Computed values

ATO-framework SiO$_2$ at T = 345 K and P = 1 bar, 20% Xe/Kr feed, P$_{des}$ = 0.02 bar by VASP (PBE-D3) => working capacity 0.548 mmol/g